Calculated properties

1. diamond cubic silicon [Fd-3m], cobalt on a lattice site (Co_Si), charge-neutral, 1 unpaired spin: GGA-PBEsol (remark: rough, as its electronic state depends on the k-points) shortest Co–Si interatomic distance 2.22 angstrom, Co–Si stretching force constant for the nearest Si atom 8.5 eV/Å², 2nd to 4th shortest Co–Si interatomic distance 2.23 angstrom, radial force constant k_r between Co and each of the 2nd to 4th closest neighbouring Si atoms 7.7 eV/Å²